Computed values

Compound	Symmetry	System	Functional	Remark	Result	measured
interstitially incorporated Hf in amorphous Ni₅₅W₄₅	-	optimized from starting points in the largest free-volume pockets, avg. over sites	DFT (r2SCAN)	a learned potential made the glass	Bader charge of Hf (at the easiest hop's saddle) 1.46 e; Bader volume of Hf (at the easiest hop's saddle) 13.0 Å³; magnetic moment of Hf (at the easiest hop's saddle) 0 μB; distance from Hf to its nearest atom (at the easiest hop's saddle) 2.47 Å	-
amorphous In-Ga mixed oxide with a molar In-to-Ga ratio of 1:2	-	108 O atoms, quenched structure 8, no defects	DFT (r2SCAN)	not checked against measurements; a learned potential made the glass	mean initial-state O 1s binding-energy shift (of the 3 bonded to 2 Ga, relative to the mean of all) -1.02 eV; mean initial-state O 1s binding-energy shift (of the 15 bonded to 3 Ga, relative to the mean of all) 0.31 eV; mean initial-state O 1s binding-energy shift (of the 21 bonded to 2 In and 1 Ga, relative to the mean of all) -0.23 eV; mean initial-state O 1s binding-energy shift (of the 10 bonded to 2 In and 2 Ga, relative to the mean of all) -0.02 eV; mean initial-state O 1s binding-energy shift (of the 49 bonded to 1 In and 2 Ga, relative to the mean of all) 0.04 eV; mean initial-state O 1s binding-energy shift (of the 4 bonded to 1 In and 3 Ga, relative to the mean of all) 0.13 eV	-
the first transition state in the aqueous cleavage of the Si-Si bond of SiH(OH)-Si on an edge of a ten-atom cage cut from silicon and capped with H, as on a (100) face (a cluster model of silicon) by HF2⁻ with NH4⁺	-	3 further explicit waters, etchant at 1 mol/L, its parts already together, associative path; at this point: Si-F forms and 2 H transfers	B3LYP-D4/C-PCM	-	Si-Si distance (bond to the leaving group) 2.350 Å; magnitude of the imaginary frequency 98 cm-1; Si-F distance (forming bond) 2.307 Å; angle between the forming bond and the bond to the leaving group 82 degrees	-
amorphous Ga-Zn mixed oxide with a molar Ga-to-Zn ratio of 2:1	-	O atom (bonded to 2 Ga and 1 Zn; 2.87 Å from the defect) at interstitial H (charge -1; as a hydroxyl; nearest metals Zn at 2.3 Å, Ga at 2.4 Å, Ga at 2.5 Å, Ga at 2.7 Å and Ga at 2.8 Å)	DFT (r2SCAN)	such values missed their lab check; a learned potential made the glass; metals trap two of the electrons; includes a lasting rearrangement of the glass	quadrupole coupling C_Q of ¹⁷O 5.10 MHz; field-gradient asymmetry η 0.33	-
gaseous CH2ClBr	-	name: bromochloromethane	G0W0@ωB97X-D3(BJ)//ωB97X-D3(BJ)	-	binding energy of occupied level 1 (counted from the highest, with levels of like energy grouped) 10.9 eV; binding energy of occupied level 2 (counted from the highest, with levels of like energy grouped) 11.9 eV; binding energy of occupied level 3 (counted from the highest, with levels of like energy grouped) 14.7 eV; binding energy of occupied level 4 (counted from the highest, with levels of like energy grouped) 15.6 eV; binding energy of occupied level 5 (counted from the highest, with levels of like energy grouped) 16.9 eV	-
clean Ni(100) surface with adsorbed methanol	-	associative (non-dissociative) adsorption at 1.04 nm⁻²	rev-vdW-DF2	the same calculation in r2SCAN+rVV10 missed its lab check	adsorption energy (negative if bound) -0.63 eV	-
vapor-phase conversion of RuH₃F₂ and SiH₄ into RuH₄F and SiH₃F by exchange of ligands	-	-	PW6B95-D3(BJ)//ωB97X-D3(BJ)	not checked against measurements	reaction enthalpy at 298 K -122.0 kJ/mol	-
monoclinic Ga₂O₃	-	Hf dopant on a Ga site next to a Li dopant on a Ga site, lowest-energy configuration for each charge state	DD-r2SCAN	the supercell may bias an open shell's anisotropy; not checked against measurements	slope of the formation energy with tensile biaxial strain in the (001) plane (charge 0) -167 meV/%; slope of the formation energy with tensile strain under uniaxial stress along [100] (charge 0) -49 meV/%	-
OH⁻ attack on a SiF₃-NHCH₃ cluster representing SiCN with Si–N bond rupture in aqueous medium	-	3 added explicit waters, c(etchant) = 1 mol/L, along the associative path	PBE0-D3(BJ)/SMD//B3LYP-D4	this method missed its lab check; in ωB97M-V/SMD it lies below a neighboring minimum, so is no barrier from that side	Gibbs energy of the second transition state relative to the separated reactants (2 H transfers, 25 °C) 9.3 kJ/mol	-
amorphous mixed oxide of indium, gallium and zinc in the atomic proportions 2:3:1	-	O atom (bonded to 1 In and 2 Ga; 3.69 Å from the defect) at an O vacancy holding one H (charge +1; as H on metal; the missing O was bonded to 2 In, 1 Ga and 1 Zn; nearest metals Ga at 2.1 Å, In at 2.2 Å, Zn at 2.3 Å, In at 2.9 Å and Ga at 3.5 Å)	DFT (r2SCAN)	not checked against measurements; a learned potential made the glass; without the cell's charged background, about 0.2 eV higher per unit of positive charge; with the core hole its sign may differ	initial-state O 1s binding-energy shift (relative to its element's mean in the defect-free film) -0.31 eV; initial-state O 1s binding-energy shift (relative to the same atom without the defect) 0.02 eV	-
zinc- and zirconium-codoped wurtzite Al₀.₇₅Sc₀.₂₅N, with 2.08% and 2.08% of cation sites occupied, respectively	-	stress-free, single Al₃₄Sc₁₂ZrZnN₄₈ special quasirandom structure, lowest-barrier path found without constraints for polarization reversal in 48 formula units	DFT (r2SCAN)	not checked against measurements	switching barrier 70.7 meV per formula unit	-
AlAs	F-43m	O on As's site at the Al core of the 90° Shockley partial, Burgers vector 1/6⟨112⟩, line along ⟨110⟩, glide plane (111), core structure: glide set, with the double-period reconstruction, one defect per 16.1 Å of line	DFT (r2SCAN)	this method missed its lab check in Si; includes the potential of a charged line, which depends on the cell	binding energy to the dislocation (positive if they attract, charge +1) 1.47 eV	-
amorphous Ga-Zn mixed oxide with a molar Ga-to-Zn ratio of 1:2	-	Ga atom (bonded to 4 O at 1.80 to 1.88 Å) (the highest in coupling of 3 such), quenched structure 4, no defects	DFT (r2SCAN)	such values missed their lab check; a learned potential made the glass	quadrupole coupling C_Q of ⁷¹Ga 18.0 MHz; field-gradient asymmetry η 0.45	-
step CH₃OH* + F* → CH₃O* + HF* on Ir(211) with a preadsorbed F coverage of 12.8 nm⁻²	-	periodic surface cell of 1.09 square nanometres	RPBE//rev-vdW-DF2	the layer rearranges into a higher form than its reference, and a lower one may exist; an adsorbed state may be short-lived; the top lies below the separated reactants or products	reverse activation barrier from the separately adsorbed products -0.49 eV	-
α-Al₂O₃	-	Zn dopant on an Al site next to an O vacancy, charge 0, spin 1/2, about C1 symmetry, nucleus: Zn with 4 O at 1.96 to 2.17 Å, part of the defect and with the most spin	DD-PBE0 on HSE06 geometries	-	quadrupole coupling eQVzz/h of ⁶⁷Zn 25.0 MHz; net spin on the atom (in its Voronoi cell) 0.274 electrons	-
the reactant complex of the gas-phase protolysis Ru(Me-amd)2(CO)2 + HCOOH → Ru(Me-amd)(HCOO)(CO)2 + HMe-amd	-	singlet; HMe-amd: N,N'-dimethylacetamidine, Me-amd: N,N'-dimethylacetamidinate	ωB97X-D3(BJ)	-	H-N distance (bond that the reaction forms) 1.67 Å; H-N Mayer bond order (bond that the reaction forms) 0.09	-
amorphous In-Ga oxide (In:Ga = 1:5)	-	O atom (neighbours Ga at 1.83 Å (which has 5 O), Ga at 1.83 Å (5 O), Ga at 2.04 Å (5 O)), defect-free, quenched sample 3, 1 eV broadening, energy scale calibrated to ZnO's measured peak	LAK with a full core hole on r2SCAN geometries	not checked against measurements; a learned potential made the glass	peak cross-section of the O K-edge absorption (1st of 3 peaks) 1.32 Mb; peak cross-section of the O K-edge absorption (2nd of 3 peaks) 0.72 Mb; peak cross-section of the O K-edge absorption (3rd of 3 peaks) 0.51 Mb	-
Ti₂AlC	P6₃/mmc	vacancy-assisted W migration, starting from W_Al + V_Al, lowest-energy pair with W moved to the Ti site	optB86b-vdW on r2SCAN geometries	not checked against measurements; activation energies built on it missed their lab check	migration barrier (within the (001) plane) 1.20 eV; top of the highest hop in which the guest moves (above the lowest guest-vacancy pair) 1.15 eV	-
ordered Hf₀.₅Zr₀.₅O₂	Pc	La dopant on a Hf site next to the H interstitial, ferroelectric orthorhombic phase with alternating (001) planes of Hf and Zr, q = 0	DFT (r2SCAN)	-	Bader charge of O (one atom 2.9 Å from the defect's centre) -1.36 e; Bader charge of Hf (one atom 3.0 Å from the defect's centre) 2.64 e; Bader charge of O (one atom 3.1 Å from the defect's centre) -1.33 e; Bader charge of O (one atom 3.2 Å from the defect's centre) -1.35 e; Bader charge of O (mean over 3 atoms 3.5 Å from the defect's centre) -1.33 e; Bader charge of Zr (one atom 3.8 Å from the defect's centre) 2.65 e	-
H interstitial in amorphous In-Nb-O (In:Nb = 5:1)	-	averaged across sites, EF at the CBM, relative to half the H₂ energy	HISS	a learned potential made the glass; not checked against measurements; single trapped electrons weren't searched, and may be lower in hybrids; some of its traps are shallow in r2SCAN, and may ionise in a larger cell	formation energy (charge -1) 0.08 eV	-
the reaction Mo((CH3)3CN)2Cl2* → Mo((CH3)3CN)Cl2* + (CH3)3CN* on Mo(110) precovered with 3.4 C2H5 per nm²	-	1.75 nm² cell	harmonic transition-state theory on rev-vdW-DF2	this method missed its lab check on clean surfaces' barriers; it may split as it lands; may be too fast, as any rise to the separated fragments isn't counted	log10 of the forward rate constant in s⁻¹ (200 °C) 4.3; log10 of the forward rate constant in s⁻¹ (300 °C) 5.7; log10 of the forward rate constant in s⁻¹ (400 °C) 6.6	-
cubic Sc2O3	Ia-3	F on O's site next to Zr on Sc's site, charge -2, on the Sc site with 6 O at 2.08 to 2.16 Å, atom: O with 3 Sc at 2.05 to 2.21 Å and 1 Zr at 2.06 Å, 2.1 Å from the defect	HSE06 ΔSCF on r2SCAN geometries	such values missed their lab check	core-level O 1s binding-energy shift (relative to the perfect crystal) -0.36 eV	-
β-Si₃N₄	-	Ta interstitial, total spin moment of 3 μB in the +2 charge state and 2 μB in the +1 charge state	DFT (r2SCAN)	such values missed their lab check	relaxation energy (charge +2, from the geometry of charge +1) 0.66 eV; Huang Rhys factor (charge +2, from the geometry of charge +1) 9.0; effective phonon energy (charge +2, along the +2/+1 configuration coordinate) 60 meV; relaxation energy (charge +1, from the geometry of charge +2) 0.59 eV; Huang Rhys factor (charge +1, from the geometry of charge +2) 8.5; effective phonon energy (charge +1, along the +2/+1 configuration coordinate) 56 meV	-
amorphous In-Ga-Zn oxide (In:Ga:Zn = 2:1:2)	-	Zn atom (with a share of the trapped electrons; neighbours O at 1.89, 1.89 and 1.93 Å; nearest metal Zn at 2.85 Å; 2.54 Å from the defect) at an O vacancy (charge 0; the missing O was bonded to 1 In and 3 Zn; nearest metals Zn at 1.5 Å, In at 1.9 Å, Zn at 2.3 Å, Zn at 2.5 Å and Zn at 3.7 Å)	DFT (r2SCAN)	a learned potential made the glass	gain of s electrons in the atom's sphere (relative to the same atom without the defect) 0.07	-
amorphous mixed oxide of indium, gallium and zinc in the atomic proportions 1:3:6	-	Zn atom (bonded to 4 O; 3.62 Å from the defect) at interstitial H (charge -1; as a hydroxyl; nearest metals Zn at 2.6 Å, Zn at 2.7 Å, Zn at 2.9 Å, Ga at 3.0 Å and In at 3.2 Å)	DFT (r2SCAN)	such values missed their lab check; a learned potential made the glass; it may ionize in a larger cell; metals trap two of the electrons, and in HSE06 such forms are almost never as stable as charge +1	quadrupole coupling C_Q of ⁶⁷Zn 10.7 MHz; field-gradient asymmetry η 0.44	-
α-cristobalite SiO2(101) with 4.9 single silanols per nm²	-	reaction O-ZnMe* + H → O-Zn* + CH4 (ligand's removal by a hydrogen atom; following O-H* + ZnMe2 → O-ZnMe* + CH4; the grafted Zn is bonded to one O of the surface), 1.63 nm² cell	rev-vdW-DF2//r2SCAN+rVV10	not checked against measurements	activation barrier (from the adsorbed state) 0.27 eV; transition-state energy (relative to the separated reactants) 0.24 eV; reverse barrier (from the adsorbed products) 1.94 eV; overall barrier (largest rise from any state to a later one, desorption included) 0.27 eV	-
Si(100)-(2×1):H with one H on each dimer atom	-	etch step (*Si)2(*SiH)SiF + HF(g) + H2O(g) → (*Si)2SiF2 + *SiH2 + H2O(g) (HF breaking the Si-Si dimer bond, with H2O as the proton's relay), in-plane supercell area: 1.18 nm2	HSE06-D3(BJ)//r2SCAN+rVV10	not checked against measurements	co-adsorption energy of both molecules before reaction (negative if bound) -0.81 eV	-
the reaction Co(iPr-dad)2* → Co(CH3CH(CH3)NCHCNCH(CH3)CH3)(iPr-dad)* + H* on Co/Si-terminated CoSi(100) precovered with 10.2 H per nm²	-	1.56 nm² cell, iPr-dad: 1,4-diisopropyl-1,4-diazabutadiene	harmonic transition-state theory on r2SCAN+rVV10//rev-vdW-DF2	the same calculation in rev-vdW-DF2 missed its lab check on clean surfaces' barriers; the energy of spin polarization is rev-vdW-DF2's; the slab's lower magnetic state isn't used; may be too fast, as any rise to the separated fragments isn't counted	log10 of the forward rate constant in s⁻¹ (200 °C) -3.6; log10 of the forward rate constant in s⁻¹ (300 °C) -0.8; log10 of the forward rate constant in s⁻¹ (400 °C) 1.2	-
diamond-cubic Ge	Fd-3m	Ag on Ge's site, in its lowest form at each charge	DFT (r2SCAN)	the spin is unsure	transition level above valence band (0/-1) 0.18 eV; pressure coefficient of the transition level's height above the valence band (0/-1) -4 meV/GPa; pressure coefficient of the transition level's depth below the conduction band (0/-1) 50 meV/GPa	Ge (Fd-3m): defect level above the valence band = 0.13 eV (for Ag, acceptor, first level)
Ga vacancy point defect near the junction of GaN(0001) and Al₀.₅Ga₀.₅N lattice-coherent with it in the plane	-	Ga-polar (0001) GaN/Al₀.₅Ga₀.₅N interface 1, 6.2 Å deep in GaN, 4 N neighbours, EF = E_VBM(GaN), referenced to α-Ga	HISS	one site in one model; the defect moves or rebonds away from this site; a hybrid's energy for a metal is a doubtful reference; not checked against measurements	formation energy (charge +4) 4.44 eV; formation energy (charge +3) 4.99 eV; formation energy (charge +2) 6.37 eV	-
bare C54-TiSi2(001)	-	In atom (bonded to Si of the surface) of reacted InCl3 (split into In (on Si) and 3 × Cl (on Ti)), coverage 0.64 per nm²	r2SCAN+rVV10	the thin slab distorts; the surface is metastable, as it has a lower form; other products may be lower	bond length In-Si (to the surface) 2.91 Å; height above the adsorbate-free surface's top heavy atom 2.9 Å	-
SiClCH₃(ads) → SiCH₃(ads) + Cl(ads) on HfSi(210) (Si termination, b < c < a setting)	-	-	RPBE//rev-vdW-DF2	not checked against measurements	reaction energy (each species adsorbed separately) 0.09 eV	-